First-principles data

When Fe2Co4NiPtB4 in Amm2 is calculated with GGA-PBEsol (remark: doubtful: the cell and its end members may not have kept one structure), the enthalpy of mixing ΔH_mix from the Fmm2 end members FeCo2NiB2 and FeCo2PtB2 is -3.507 meV atom⁻¹.